First-principles data

[r²SCAN] K2TeI4 in I4/mmm (remark: without LO-TO splitting): highest-frequency Γ mode without LO–TO splitting = 130 cm^-1
[PET-OMAD-S (machine-learned potential)] InGa3P2As2 in P3m1 (remark: without LO-TO splitting): highest-frequency Γ mode without LO–TO splitting = 354 cm^-1
[r2SCAN+D3(BJ)-ATM] Sr2ScNbO6 in Fm-3m, on the lattice of Sr2AlNbO6 (remark: without LO-TO splitting): highest-frequency Γ mode without LO–TO splitting = 1014 cm^-1
[PBEsol] ordered Cd0.5Hg0.5Te in R3m (remark: without LO-TO splitting): highest-frequency Γ mode without LO–TO splitting = 149 cm^-1